formula	system	theory	remark	mean initial-state O 1s binding-energy shift (relative to the same atoms without the defect) [eV]
amorphous InGaZnO4	21 non-hydroxyl O atoms (those within 4 Å of the defect) at an O vacancy holding two H (charge +2; as one H on metal and a hydroxyl; the missing O was bonded to 2 In, 1 Ga and 1 Zn; nearest metals In at 2.0 Å, Zn at 2.1 Å, Ga at 2.3 Å, In at 2.8 Å and Zn at 3.2 Å)	r²SCAN	not checked against measurements; a learned potential made the glass; without the cell's charged background, about 0.2 eV higher per unit of positive charge	0.22